Simulation summary

Within r2SCAN meta-GGA, the 193Ir Mössbauer spectrum of FeRh4IrPt2 in P2/m is found to have an isomer shift against Ir metal (Ir) of 0.71 mm/s.